DFT results

With r²SCAN+rVV10, we obtain for trigonal Ti$_{3}$Ta$_{6}$C$_{7}$Br$_{2}$ (space group P3m1) (treated as non-magnetic) an E$_{form}$ of -0.91 eV/atom.
With DFT-r2SCAN, we obtain for trigonal Cs$_{2}$NpF$_{6}$ (space group P-3m1) an E$_{form}$ of -3.62 eV/atom.
Calculations on orthorhombic Tl$_{4}$HgTe$_{3}$ (space group I222) with r²SCAN+rVV10 yield an E$_{form}$ of -0.29 eV/atom.
With DFT-r2SCAN, we obtain for cubic Lu$_{3}$MgC (space group Pm-3m) an E$_{form}$ of -0.32 eV/atom.
With DFT-PBE, we obtain for AgCd2I7 (space group I212121) an E$_{form}$ of -0.40 eV/atom.
With DFT-r2SCAN, we obtain for rhombohedral LiVCl$_{3}$ (space group R3c) an E$_{form}$ of -1.83 eV/atom.
With r²SCANh, we obtain for KCaP (space group F-43m) an E$_{form}$ of -0.79 eV/atom.
With DFT-PBE, we obtain for tetragonal KBF$_{4}$ (space group I4$_{1}$/a) an E$_{form}$ of -3.01 eV/atom. Experiment gives KBF4 (Pnma) a formation enthalpy of -1881.5 kJ/mol (298 K).